According to HSE06@PBE, a sheet of Al6Se5S has an electron affinity of 3.61 eV. At the r²SCAN level, a nanosheet of InF shows an electron affinity of 2.95 eV. At the LDA level, a nanosheet of In3GaSe3S (remark: doubtful) shows an electron affinity of 4.49 eV. At the PBEsol level, a nanosheet of BiSb3Se6 shows an electron affinity of 5.12 eV. According to PBE0@PBE, a nanosheet of GeI2 has an electron affinity of 3.26 eV. At the PBE0@PBE level, a nanosheet of CdF2 shows an electron affinity of 4.08 eV. At the HSE06 level, a sheet of HfTiS6 (remark: doubtful) shows an electron affinity of 4.81 eV. According to PBE+D3, a nanosheet of CdCl2 has an electron affinity of 4.16 eV. At the HSE06 level, a nanosheet of ordered HfS0.25Se1.75 shows an electron affinity of 4.81 eV. At the rSCAN level, a nanosheet of ordered InTe0.5Se0.5 (remark: doubtful) shows an electron affinity of 4.30 eV. According to PBEsol, a nanosheet of PtSSe (remark: doubtful) has an electron affinity of 4.53 eV. According to HSE06, a nanosheet of TiSSe (fixed ZrSSe cell) (remark: doubtful) has an electron affinity of 5.22 eV. According to HSE06@PBE, a nanosheet of Sn3Se5S (ε_biax = +1% in plane) (remark: doubtful) has an electron affinity of 5.01 eV. At the HSE06 level, a nanosheet of Pt3S3Te2Se (remark: doubtful) shows an electron affinity of 3.70 eV. According to PBE0@PBE, a nanosheet of ordered InSe0.5S0.5 (εyy = +4%, other strain components zero, y in-plane and ⊥ shortest lattice vector) has an electron affinity of 4.01 eV. According to LDA, a nanosheet of Bi2Sb2Te3Se3 (ε_biax = -1.6% in plane) has an electron affinity of 4.76 eV.